Computed values

[r2SCAN+rVV10] HGaO2 [P1], on the lattice of HFeO2: computed band gap = 3.74 eV [observed: HGaO2 (α, orthorhombic, Pnma): optical gap = 5.27 eV (direct allowed, sol-gel film on quartz annealed at 300 C, UV-VIS absorption)]
[r2SCAN+D3(BJ)] ZnSbS3 [C2/m]: hole mass (harmonic mean over directions) = 0.672 m_e
[r2SCAN meta-GGA] Ti3Fe3Ir3In2Ga [Imm2]: density = 11.54 g/cm³, mean distance to the nearest neighbour = 2.597 Å, lattice constant a = 4.314 Å, lattice constant b = 12.94 Å, lattice constant c = 6.120 Å, mean distance from Ga to its 8 nearest neighbours = 2.586 Å
[r2SCAN+rVV10] LuTaO4 [Cmc21]: computed band gap = 4.06 eV
[evGW0@r2SCAN] LaNbS4 [C2/c]: computed band gap = 1.33 eV
[GGA-PBEsol] VCo3Al2 [P4/mmm]: net magnetic moment = 0.35 μB per atom
[DFT-LDA] Hf4CN3 [Cmmm] (remark: doubtful: it includes the strain energy of another functional's geometry): formation energy = -1.99 eV per atom
[r2SCAN meta-GGA] La2Sb [P4/nmm]: resistivity times mean free path, ρλ (along c) = 41.58 10⁻¹⁶ Ω m²